Simulation summary

* Ti3Fe2Sn3 (P-62m): r²SCAN + spin-orbit coupling orbital moment of Fe for c-axis magnetisation 0.044 Bohr magnetons, orbital magnetic moment of iron with spins along the a axis 0.046 Bohr magnetons